* Si2H6 on the Ru(0001) surface at a hexafluoroacetylacetonate precoverage of 1.3 nm⁻², 1.59 nm² cell, hfac: hexafluoroacetylacetonate: RPBE//rev-vdW-DF2 (remark: the same calculation in rev-vdW-DF2 missed its lab check on clean surfaces; an adsorbed state may be short-lived; only a state on top of the layer, and a chemisorbed one may have been missed; it may split as it lands) E_ad (negative = bound) 0.18 eV